TaSn3S3Se5 [Pm, No. 6] / TASK / density of states within about 0.4 eV of the Fermi energy: 0.168 states/eV per atom
TiCuAg [P6/mmm] / WC / density of states within about 0.4 eV of the Fermi energy: 0.755 states/eV per atom
Hf5Se9Te [P3m1, No. 156], +1% biaxial strain in the (0001) plane / r2SCAN+D3(BJ) / density of states within about 0.4 eV of the Fermi energy: 0.148 states/eV per atom / E_strained − E_unstrained: 2.150 meV/atom / mean in-plane stress (negative in compression): 1.373 GPa
Zr3HfSe2Te6 [P2/m, No. 10], -2.4% biaxial strain in the (010) plane / DFT-HSE06 / density of states within about 0.4 eV of the Fermi energy: 0.128 states/eV per atom
MnPb4 [Fmmm, No. 69] / MVS (remark: not the ground state) / density of states within about 0.4 eV of the Fermi energy: 0.531 states/eV per atom / largest local magnetic moment (spin contribution): 3.876 μ_B
MnH2 [I4/mmm, No. 139], at 15 GPa / DFT-PBEsol (remark: not the ground state) / density of states within about 0.4 eV of the Fermi energy: 0.807 states/eV per atom / largest local magnetic moment (spin contribution): 0.000 μ_B
AuCu2GeTe4 [Fmm2] / DFT-PBEsol / density of states within about 0.4 eV of the Fermi energy: 0.423 states/eV per atom
CuSnBi [Fddd, No. 70] / SG4 / density of states within about 0.4 eV of the Fermi energy: 0.404 states/eV per atom
Co5Ni2Si2Ge2 [P3m1, No. 156] / DFT-r2SCAN / density of states within about 0.4 eV of the Fermi energy: 0.623 states/eV per atom / spin polarization around the Fermi energy: -25.45 % / largest local magnetic moment (spin contribution): 1.555 μ_B
ZrNb2MoS8 [P3m1, No. 156] / SCAN / density of states within about 0.4 eV of the Fermi energy: 0.416 states/eV per atom
BaSrGa2 [C2, No. 5] / DFT-PBEsol / density of states within about 0.4 eV of the Fermi energy: 0.766 states/eV per atom / ΔE relative to the Cmcm configuration: 2.588 meV/atom
HfRhP [Pnma, No. 62], -1.5% biaxial strain in the (001) plane / DFT-r2SCAN / density of states within about 0.4 eV of the Fermi energy: 0.186 states/eV per atom / E_strained − E_unstrained: 8.496 meV/atom / mean in-plane stress (negative in compression): -6.159 GPa